DFT results

Compound  Symmetry  Case  Theory  IP [eV]
(11-20) ordered Ga0.25Al0.75As0.25Sb0.75 surface  R3m, rhombohedral  6.5 Å film  r2SCAN+rVV10  5.17
(0 0 1) diamond cubic elemental silicon surface  -  10.9 Å film, hydrogen-capped  PBEsol  4.99
(1 0 0) Ge2Si surface  C2/m, monoclinic  17.8 Å film, hydrogen-capped  HSE06@PBE  4.62
MgCd3S2Te2  R3m  (11-20) surface, 8.7 Å film  r2SCAN  5.85
(1 1 0) sodium nitrite surface  Imm2, orthorhombic  12.1 Å film  revTPSS  5.75
(1 1 0) Zn3SO2 surface  Cmc21, orthorhombic  5.2 Å film  PBE  6.27
(0 1 0) Ga2AlAs2Sb surface  Cm, monoclinic  4.2 Å film  LDA  5.32
(1 1 1) cubic disilver oxide surface  Pn-3m, cubic  5.4 Å film  PBEsol  5.39